Calculated properties

gaseous GaMe2(AsH3), name: (arsine)dimethylgallium by ωB97M-V without VV10//ωB97X-D3(BJ) => dipole moment μ 2.41 D
dissociative attachment process e + SiH3(OH) → H⁻ + SiH2(OH) in the gas phase by r²SCAN-D4//ωB97X-D3(BJ) (remark: not checked against measurements) => minimum energy thermochemically required for the reaction at 0 K 3.05 eV
clean, stepped (001) surface of silicon (2×1, SB steps, rebonded edge), reaction Si2H6(g) → Si2H5* + H* (dissociative adsorption) at the two atoms of the upper terrace's last dimer (bare Si and bare Si), periodic surface cell, 4.73 nm² by r²SCAN+rVV10 (remark: the steps were kept buckled, though a level form with spins is lower in some methods) => TS distance between the two Si atoms that become bonded 2.91 angstrom, d(H–Si) at the TS (bond formed) 1.62 angstrom, R(Si-H) in the transition-state geometry, bond broken 1.69 angstrom, lower-bound estimate of the transition structure's imaginary frequency 106 cm^-1
Cu at a (11-23)[1-100] STGB in hcp Ru, taking the place of ruthenium atoms, 1.21 solute atoms per square nanometre by LAK + Landauer transport (remark: the same calculation in r2SCAN missed its lab check on pure metals' clean boundaries; may not be converged) => segregation-induced change in GB specific resistance -0.002 fΩ m², resistance–area product (RA) 0.655 fΩ m², average probability of electron reflection 53.4 %, ballistic Landauer conductance per unit area 0.8153 ×10¹⁵ S/m²
Si-O bond breaking by HCl(aq) in SiO2 modeled as a Si(OH)2F-OSiH3 cluster, direct reaction with 1 M pre-associated etchant without forming an adduct, 3 extra explicit solvent waters by ωB97M-V/SMD//B3LYP-D4 (remark: this method missed its lab check; the change with temperature is unreliable) => overall free-energy barrier ΔG‡ (80 °C, largest climb from the reactants or any earlier minimum) 93.4 kJ mol⁻¹, log10 k (Eyring, per bond, k in s⁻¹, 80 °C, 1 M preassociated etchant) -0.9
metallic silver (Ag) (space group Fm-3m), substrate-free layer, 0.95 nm thick, parallel to the (111) plane, 4 ML, T = 300 K, I ∥ [10-1], atomic-sphere projection by r2SCAN => relative contribution of atomic layer 1 from the top to the ballistic conductance 25.2 %, relative contribution of atomic layer 2 from the top to the ballistic conductance 24.8 %
a-Al2O3/a-InGaZnO4 interface with a nearby oxygen vacancy, 2.0 Å deep in a-Al2O3 from interface 1, bonded to 2 Al and 1 In, for E_F at the valence band edge of a-InGaZnO4 and O2 molecules as the reservoir by HSE06 (remark: one site in one model; a lower structure may be missing; not checked against measurements) => defect formation energy E_f for q = +2 -1.11 eV
4H-carborundum, P atom occupying a C lattice site complexed with the C vacancy, 4H polytype, charge +1, on the C site with 4 Si at 1.89 Å and the C site with 4 Si at 1.88 to 1.90 Å, atom: P with 4 Si at 2.15 to 2.25 Å, part of the defect by r2SCAN => ground-state Bader charge of P -1.93 e
hafnium metal (Hf) (space group P6_3/mmc), W impurity by r2SCAN (remark: this method missed its lab check on differences between solutes) => equilibrium E_a for diffusion via vacancies, from the ground-state site 3.27 eV
Rh(acac)3 → Rh(CH3C(O)CHC(CH2)O)(acac)2 + H (reactant and products adsorbed on Rh(211)), acac: acetylacetonate by harmonic transition-state theory on rev-vdW-DF2 (remark: this method missed its lab check on barriers) => log10 of the forward rate constant in s⁻¹ at 200 °C 9.2, log10 of the forward rate constant in s⁻¹ at 300 °C 9.6, log10 of the forward rate constant in s⁻¹ at 400 °C 9.9, log10 of the reverse rate constant in s⁻¹ at 300 °C, per site at unit coverages -6.5, log10 of the reaction probability per incident gas molecule at 300 °C 0.0
MFM capacitor at V = 0 (film: Pca21 Hf0.5Zr0.5O2 (001), both electrodes: TiN (111) with Ti termination), 8 cation planes thick, ordered alloy, rock-salt TiN strained to fit the film, abrupt single-domain model, polarization counted from cubic fluorite, polarized from bottom to top, with one O vacancy between cation planes 1 and 2 from the bottom, on a site that is threefold in the bulk, one per 79 Å², neutral cell, planes counted from the interface that the polarization points away from by r²SCAN+rVV10 (remark: not checked against measurements; the film became distorted at an interface) => layer-resolved defect-induced band shift vs. E_F (cation layer 1) 0.08 eV, layer-resolved defect-induced band shift vs. E_F (cation layer 2) 0.06 eV, layer-resolved defect-induced band shift vs. E_F (cation layer 3) 0.06 eV, layer-resolved defect-induced band shift vs. E_F (cation layer 4) 0.03 eV, layer-resolved defect-induced band shift vs. E_F (cation layer 5) 0.01 eV, layer-resolved defect-induced band shift vs. E_F (cation layer 6) 0.00 eV
gaseous La(iPrCp)3, name: tris(isopropylcyclopentadienyl)lanthanum by ωB97M-V without VV10//ωB97X-D3(BJ) (remark: not checked against measurements) => mean static electronic polarizability ⟨α⟩ 45.3 Å^3
NiAl3 (space group Pnma), randomly distributed Ni vacancies, 25% of Ni sites, equivalent to 6.2 per 100 total lattice sites, no thermal vibrations, isotropic average by LDA + Kubo-Greenwood on PBEsol geometries (remark: not checked against measurements) => residual electrical resistivity 31.2 uOhm cm, residual resistivity per unit defect concentration 5.0 μΩ cm per % of sites
rutile TiO2 supercell (8 formula units) containing 1 oxygen vacancy and 2 Sc substituting for Ti, lowest-energy configuration found, (110) film epitaxially strained to MoO2, space group Cm, axes of the ideal rutile cell with a ≤ b by LDA (remark: not checked against measurements; for one orientation of the dopants; undoped rutile TiO2 comes out much too soft; includes local shifts around the defects) => average polar shift of Ti in the a direction 0.061 angstrom, mean polar displacement Δ_Ti along b 0.094 angstrom, site-averaged Ti polar displacement δ_c 0.000 angstrom, ionic polarisation using formal charges 3.5 μC/cm²
am-InGaZnO4, O atom (bonded to 1 In and 2 Ga; 3.00 Å from the defect) at interstitial H (charge -1; as a hydroxyl; nearest metals Ga at 2.5 Å, Zn at 2.7 Å, In at 3.0 Å, In at 3.2 Å and Zn at 3.6 Å) by r2SCAN (remark: not checked against measurements; a learned potential made the glass; metals trap two of the electrons, and in HSE06 such forms are almost never as stable as charge +1; includes a lasting rearrangement of the glass; without the cell's charged background, about 0.2 eV higher per unit of positive charge; with the core hole its sign may differ) => O 1s binding energy shift without final-state effects, relative to the O average in the defect-free film 0.51 eV, O 1s BE shift (initial state only, same atom, defective minus pristine) 0.03 eV
amorphous SiO2 with 4.1 OH groups per square nanometer, reaction O-Si(nPr)(OMe)2* + H2O → O-Si(nPr)(OH)(OMe)* + MeOH (co-reactant's ligand exchange; following O-H* + Si(nPr)(OMe)3 → O-Si(nPr)(OMe)2* + MeOH; the grafted Si is bonded to one O of the surface), periodic surface cell, 1.45 nm² by RPBE//r²SCAN+rVV10 (remark: not checked against measurements; one patch of a glass that a learned potential made) => ΔE_ads before reaction (negative if bound) 0.06 eV, energy of the separated products relative to the separated reactants 0.08 eV, reaction energy from separated reactants to separated products, best site found 0.17 eV, energy change from separated reactants to products still adsorbed on the surface 0.16 eV, ΔE_des of the gaseous product -0.09 eV
an adlayer of atomic B on Co(0001), 0.85 nm² cell by r²SCAN+rVV10//rev-vdW-DF2 (remark: not checked against measurements; lies above a mixture of thinner and denser layers in rev-vdW-DF2; its magnetic state may differ from rev-vdW-DF2's) => mean reaction energy per adsorbate for forming the adlayer from BH3(g) and H2(g), at 4.7 nm⁻² -0.72 eV, mean reaction energy per adsorbate for forming the adlayer from BH3(g) and H2(g), at 7.1 nm⁻² -0.97 eV
MoO2I2* → MoO2I* + I* on Mo(110) precovered with 23.2 B/nm², cell cross-section 1.12 nm^2 by harmonic transition-state theory on rev-vdW-DF2 (remark: this method missed its lab check on clean surfaces' barriers; the path may rise further; only an estimate, as no saddle converged; may be too fast, as any rise to the separated fragments isn't counted) => log10 of the forward rate constant in s⁻¹ at 200 °C 10.8, log10 of the forward rate constant in s⁻¹ at 300 °C 11.1, log10 of the forward rate constant in s⁻¹ at 400 °C 11.2, log10 of the reaction probability per incident gas molecule at 300 °C 0.0
Eu-doped monoclinic Hf0.5Zr0.5O2 (P21/c) with Eu on 6.25% of cation sites and charge-compensating vacancies on 1.56% of O sites, relaxed lattice parameters and positions (zero stress), one Hf15Zr15Eu2O63 SQS, no configurational averaging by r²SCAN+rVV10 => mean Z* of Eu 4.00 e, mean Z* of Hf 5.18 e, mean Z* of Zr 5.20 e, mean Z* of O -2.60 e
the gas-phase dissociative ionization e⁻ + Hf(MeCp)Me(OMe) → HfMe(OMe)⁺ + MeCp + 2 e⁻ by B2GP-PLYP-D3(BJ)//ωB97X-D3(BJ) (remark: not checked against measurements) => minimum energy thermochemically required for the reaction at 0 K 10.65 eV
alpha-Al2O3 (space group R-3c), F on O's site next to a vacancy of Al, in its lowest form at each charge by HSEsol (remark: the supercell may bias an open shell's anisotropy; not checked against measurements) => min eig(P_ij), elastic dipole tensor, q = -1, E_F − E_VBM = 0 (positive for expansion) 2.3 eV, intermediate principal value of the elastic dipole tensor (positive = expansive) for charge state -1, Fermi level at the VBM 7.0 eV, largest principal elastic dipole component, q = -1, Fermi level referenced to and set at the VBM (positive sign for lattice dilation) 8.2 eV
β-trisilicon tetranitride (space group P6_3/m), N-on-Si antisite defect, N↑ − N↓ equivalent to 1 μB at q = -2 and 0 μB at q = -3 by DD-r²SCAN (remark: from an extrapolated curve; such barriers missed their lab check, and real ones can be far lower) => classical h⁺ capture barrier (CCD curve crossing, q_initial = -3) 1.76 eV
bare NiAl(110) surface, C atom (bonded to 2 H, C and S) of intact adsorbed BuSH, adsorbate coverage of 1.08 per nm² by PBEsol ΔSCF on r²SCAN+rVV10 geometries (remark: not checked against measurements) => core-level C 1s binding-energy shift (relative to C bonded to 2 H, C and S in gaseous BuSH, after adding the adsorbate-free surface's work function) -1.28 eV
nitrogen incorporated in place of oxygen in an amorphous oxide of In, Ga and Zn in the atomic ratio 1:3:2, site: O, original first shell: 3 Ga at 1.86/1.87/2.19 Å + 1 In at 2.30 Å by HISS (remark: a learned potential made the glass; not checked against measurements, and a related check on crystals missed; a single hole may be bound too weakly; one site in one model; includes a lasting rearrangement of the glass) => transition level ε(+1/0) measured down from the CBM 1.34 eV, transition level ε(+1/0) measured from the VBM 2.34 eV
amorphous In-Zn-O with In:Zn = 1:2, H atom (neighbours Zn at 1.62 Å (which has 3 O), Zn at 1.64 Å (3 O); nearest O at 2.60 and 2.81 Å) at an O vacancy holding one H (charge 0; as H on metal; the missing O was bonded to 3 Zn; nearest metals Zn at 1.6 Å, Zn at 1.7 Å, Zn at 2.8 Å, Zn at 3.1 Å and In at 3.2 Å) by HSE06 on r²SCAN geometries (remark: a learned potential made the glass; this form is never the stable one in HSE06) => s-projected atomic spin population (PAW sphere) 0.002 electrons
SiO2 on the polar faces of 4H-SiC, C atom (bonded to 1 H at 1.08 Å and 3 Si at 1.86 to 1.87 Å; bonded to the added H; 0.8 Å into the 4H-SiC from the interface at the C face (000-1) of 4H-SiC) at interstitial H (charge 0; spin moment 1 μB; 0.3 Å into the amorphous SiO2 from the interface at the C face (000-1) of 4H-SiC) in a stack by r²SCAN ΔSCF on HSE06 geometries (remark: atoms' shifts narrowly missed their lab check; one small model of the interface; the mean of any spin-split line) => E_B(C 1s, with defect) − E_B(C 1s, same atom without defect) -0.24 eV
gaseous ScMe, name: methylscandium by CCSD(T)//ωB97X-D3(BJ) (remark: not checked against measurements; not a one-electron transition, so may not be a spectrum's first strong band) => vertical ionization potential 6.46 eV
Cu(111) with adsorbed ZnI2 by RPBE//rev-vdW-DF2 (remark: the same calculation in rev-vdW-DF2 missed its lab check on binding energies; an adsorbate has partly split; close to its periodic image, so may depend on the cell's size; some starts fell apart, so it may be short-lived) => free energy of adsorption with harmonic vibrational contributions at 200 °C and 10 Pa 0.66 eV, free energy of adsorption with harmonic vibrational contributions at 300 °C and 10 Pa 0.90 eV, free energy of adsorption with harmonic vibrational contributions at 400 °C and 10 Pa 1.13 eV
tetragonal (P42/nmc) HfO2 with Sr on 3.12% of the cation sites and compensating vacancies on 1.56% of the O sites, stress-free, one quasi-random Hf31SrO63 cell by r²SCAN+rVV10 (remark: not checked against measurements; the tetragonal cell is distorted, and is tetragonal only on average; the atoms moved further after the cell was relaxed, which leaves some stress) => Hill-averaged bulk modulus 206 GPa, shear modulus (Voigt–Reuss–Hill average) 72 GPa
amorphous multicomponent oxide with In, Ga and Zn cations in a mole ratio of 1:1:4, O atom (bonded to 2 Ga and 1 Zn; to 2 Ga and 2 Zn without the defect; 3.34 Å from the defect) at an O vacancy holding one H (charge -1; as H on metal; the missing O was bonded to 1 In and 2 Zn; nearest metals Zn at 1.9 Å, Zn at 1.9 Å, In at 2.5 Å, Zn at 3.0 Å and Ga at 3.1 Å) by r2SCAN (remark: such values missed their lab check; a learned potential made the glass; metals trap two of the electrons, and in HSE06 such forms are almost never as stable as charge +1; includes a lasting rearrangement of the glass) => ¹⁷O NMR quadrupolar coupling parameter C_Q 5.30 MHz, electric field gradient asymmetry parameter 0.76
Be-doped monoclinic ZrO2 (P21/c) with Be on 6.25% of cation sites and charge-compensating vacancies on 3.12% of O sites, relaxed lattice parameters and positions (zero stress), one Zr30Be2O62 SQS, no configurational averaging by r²SCAN+rVV10 => effective coordination of Be atoms 3.0, d_mean(Be), bond length 1.559 angstrom, effective coordination of Zr atoms 6.6, d_mean(Zr), bond length 2.134 angstrom, effective coordination of O atoms 3.1, d_mean(O), bond length 2.081 angstrom
a free-standing (100) film of 2 cation layers cut from polar orthorhombic (Pca21) Hf0.5Zr0.5O2, polar axis c, Hf and Zr in alternate planes, bare, faces named by its polarization as cut by one-shot HSE06 on r²SCAN+rVV10 orbitals and geometries (remark: not checked against measurements; the film left that phase as it relaxed, and what it became depends on the search) => surface excess energy per unit area relative to the parent crystal, averaged over both sides 1.252 J/m2, E − E(bulk monoclinic P21/c) 1062.6 meV per cation